Calculations on MnCdO$_{3}$ [R$\bar{3}$] with r2SCAN+U yield an energy above the ground-state hull of 20 meV/atom and a crystallographic density D$_{x}$ of 6.34 g cm⁻³.